Crystal, Case, Method, Remark, Result
bare rutile SnO2(110), "ordered monolayer of C6H6O (R-OH → RO* + H*, R = phenyl, H* on a surface anion)", r2SCAN+rVV10 on rev-vdW-DF2 geometries, "not checked against measurements; sensitive to the slab's thickness; a small difference, which magnifies errors", energy change per molecule added on taking the packing density from 2.33 to 3.11 per nm² (negative if energy is released) -1.4 eV; energy change per molecule added on taking the packing density from 3.11 to 4.66 per nm² (negative if energy is released) -1.1 eV
adsorbate-free GaN(10-10), "ordered monolayer of the carboxylic acid C19H38O2 (R-COOH → RCOO* + H*, R = octadecyl, H* on a surface anion)", r2SCAN+rVV10 on rev-vdW-DF2 geometries, "not checked against measurements; a small difference, which magnifies errors", energy change per molecule added on taking the packing density from 2.43 to 3.04 per nm² (negative if energy is released) -5.3 eV; energy change per molecule added on taking the packing density from 3.04 to 4.06 per nm² (negative if energy is released) -3.8 eV
pristine anatase TiO2(101), "ordered monolayer of the phosphonic acid C11H23O3P (R-PO(OH)2 → RPO3H* + H*, R = undec-10-enyl, H* on a surface anion)", rev-vdW-DF2, "not checked against measurements; a small difference, which magnifies errors", energy change per molecule added on taking the packing density from 2.58 to 3.45 per nm² (negative if energy is released) -2.6 eV
bare wurtzite ZnO(10-10), "ordered monolayer of the thiol C7H8S (R-SH → RS* + H*, R = benzyl, H* on a surface anion)", r2SCAN+rVV10 on rev-vdW-DF2 geometries, "not checked against measurements; a small difference, which magnifies errors", energy change per molecule added on taking the packing density from 2.39 to 2.98 per nm² (negative if energy is released) -1.9 eV; energy change per molecule added on taking the packing density from 2.98 to 3.98 per nm² (negative if energy is released) -2.1 eV
clean Pt(111) single-crystal surface, "ordered monolayer of the phosphonic acid C11H25O3P (R-PO(OH)2 → RPO3H* + ½ H2, R = undecyl)", r2SCAN+rVV10 on rev-vdW-DF2 geometries, "not checked against measurements; a small difference, which magnifies errors", energy change per molecule added on taking the packing density from 3.75 to 4.28 per nm² (negative if energy is released) -1.3 eV